| Crystal | Space group | System | Functional | Remark | Result |
|---|---|---|---|---|---|
| thiophene adsorbed on a free monolayer of MoS2 | - | molecular adsorbate, areal density 0.72 nm⁻² | r2SCAN+rVV10 | - | substrate deformation energy E_def,sub 0.00 eV; adsorbate strain energy (distortion/interaction analysis) 0.00 eV; interaction energy between the deformed adsorbate and the deformed surface -0.46 eV; E_ads,nl (nonlocal dispersion part of the adsorption energy) -0.31 eV |
| gaseous HfCp(OMe)2 | - | name: (cyclopentadienyl)dimethoxohafnium | ωB97M-V//ωB97X-D3(BJ) | - | E(cation, optimized) − E(cation, neutral geometry) -0.15 eV |
| beta-Si3N4 | P63/m, No. 176 | defect pair of a germanium atom occupying a silicon lattice site and an oxygen atom occupying a nitrogen lattice site, charge -1, on the N site with 3 Si at 1.73 Å, atom: Ge with 3 N at 1.95 to 2.01 Å, part of the defect | HSE06 ΔSCF on r2SCAN geometries | such values missed their lab check | ΔEB(Ge 2p) relative to Ge_Si (q = 0) -2.30 eV |
| SiO2 on Si(001) (model 2) | - | Si dangling bond (backed by three Si, a centre of the Pb family) near the interface, 1.2 Å into the Si from interface 2, total charge 0, reaction: Si-H + HF → Si-F + H2 | HISS | one path at one site in one model; the products have a lower arrangement; not checked against measurements | EFS − EIS -0.27 eV |
| gaseous SnI4 | - | name: tin tetraiodide | ωB97M-V//ωB97X-D3(BJ) | - | iodine 5p content of the orbital vacated by vertical electron removal 99 %; rms radius of the orbital vacated by ionization without geometry relaxation 2.2 angstrom |
| a bilayer of H-WSTe (Te-W-S from the bottom) on WSe2 in AbA CbC stacking | - | sites lettered from the bottom, anions in capitals, strained to a common lattice | RPA@PBEsol on r2SCAN+rVV10 geometries | not checked against measurements; sensitive to the layer spacing, which this method didn't relax | stacking energy relative to AbA BaB 34.63 meV per unit cell |
| interstitial O in amorphous In-Ga-Zn oxide (In:Ga:Zn = 1:3:2) | - | at a site where it rests at charge 0 as a peroxide ion, with O bonded to Ga at 1.87 Å, Zn at 2.05 Å, and O bonded to Zn at 2.07 Å, In at 2.14 Å | HSE06 (relaxed in HSE06) | a learned potential made the glass; not checked against measurements, and a related check on crystals missed; one site in one model | charge-state transition level (2-/0) referenced to the VBM 1.77 eV |
| aqueous HF/acetic acid etch step that breaks the Si-O bond of the SiO2 model cluster Si(OH)3-OSi(OH)3 | - | 3 further explicit waters, etchant at 1 mol/L, its parts already together, a second alternative to the lowest path found, associative path | r2SCAN-D4/SMD//B3LYP-D4 | this method missed its lab check | Gibbs free energy barrier at 25 °C (largest rise from the reactants or any preceding minimum) 44.6 kJ mol⁻¹ |
| Sc(MeCp)2 adsorbed on Al/Sc-terminated Al3Sc(111) | - | - | r2SCAN+rVV10//rev-vdW-DF2 | the same calculation in rev-vdW-DF2 missed its lab check | formation energy with Sc(s), CH4(g) and H2(g) as reference states 10.32 eV |
| TiF4 + H2O2 → Ti(OOH)F3 + HF (gas-phase protonolysis) | - | - | ωB97X-D3(BJ) | - | first reactant's reacting Ti–F bond length 1.74 angstrom; MBO of the reacting Ti–F bond in reactant 1 0.98; atomic charge of Ti in the first reactant from Hirshfeld population analysis 0.84 e; length of the hydrogen–oxygen bond that reacts in the second reactant 0.97 angstrom; H–O Mayer bond order in the second reactant (reacting bond) 0.98 |
| adlayer of MeCp on Hf/N-terminated HfN(100) | - | supercell area of 1.03 nm² | optB88-vdW//rev-vdW-DF2 | not checked against measurements | integral formation energy per adsorbate at 1.0 nm⁻², CH4(g)/H2(g) references 4.37 eV; integral formation energy per adsorbate at 1.9 nm⁻², CH4(g)/H2(g) references 4.29 eV |
| near-interface Ge dangling bond backed by three Ge, Al2O3 on Ge(001) | - | 0.6 Å into the Ge from interface 2, the lower (001) face of Ge against Al2O3, total charge +1, reaction: Ge-H + H in a bond of the channel → bare Ge + H2 | HISS | one path at one site in one model; an end point may not be fully relaxed; more than one step, with one saddle converged; not checked against measurements | ETS − [E(DB⁰) + E(H2, gas) + E(h⁺ at Ge VBM)] 1.11 eV |
| amorphous SiO2 with 4.1 OH/nm² | - | Hf(NO3)4 adsorbed on a full inhibitor layer of (dimethylamino)trimethylsilane (bound by SiMe3(NMe2) + H* → SiC3H9* + C2H7N; 2.8 per nm²), less one molecule per cell,, surface cell area 1.45 nm², p = 10 Pa | transition-state theory on optB88-vdW//r2SCAN+rVV10 | not checked against measurements; one patch of a glass that a learned potential made; the slab has a lower form; with estimated vibrations | log10 of the fractional coverage of physisorbed or chemisorbed intact molecules in equilibrium with the gas at 250 °C, not counting reactions -5.3 |
| reactant-complex minimum on the gas-phase potential energy surface for Si(OCH3)3(CH2CH2CH3) + SiH3OH → Si(OCH3)2(OSiH3)(CH2CH2CH3) + CH3OH | - | singlet; second reactant: a molecular model of a lone silanol, in its smallest model; surface modeled: silica | ωB97X-D3(BJ) | - | entropy with respect to the infinitely separated reactants (298 K, 1 bar) -164.4 J/(mol K); sum of Hirshfeld atomic charges Σq over the fragment from reactant 1 0.13 e |
| (Li, Ga)-codoped w-ZnO with Li on 4.17% and Ga on 4.17% of cation sites | - | zero stress, one Zn44Li2Ga2O48 special quasirandom structure (SQS) | r2SCAN | not checked against measurements | thickness-extensional coupling factor squared, k_t² 8.0 % |
| amorphous MoO3 with 4.1 OH per nm² (a model of molybdenum's native oxide) | - | full inhibitor layer of 3-hexyne (bound by hexyne + H* → C6H11*), 1.46 nm² cell, 2.7 molecules per nm² | rev-vdW-DF2//r2SCAN+rVV10 | r2SCAN+rVV10 missed its lab check on layers' densities and losses; one patch of a glass that a learned potential made | layer-averaged reaction energy per molecule -1.65 eV; re-adsorption reaction energy of the least strongly bound molecule -1.53 eV |